First-principles data

Cr2O8PrRb (P-3m1) by r2SCAN => ΔE(VB1–VB2) 0.01 eV